Calculated properties

crystal  system  method  remark  transition level above valence band of amorphous In3GaZn2O8 (+2/0) [eV]
Si replacing Hf near the interface of an amorphous HfO₂ layer on amorphous In₃GaZn₂O₈  d = 0.2 Å from interface 1 into a-In₃GaZn₂O₈, local coordination 6 × O  HISS  one site in one model; includes a wider rearrangement of the stack; involves a charge at which the stack's own anions bond to each other; not converged with the cell's size; the same calculation in HSE06 missed its lab check  1.47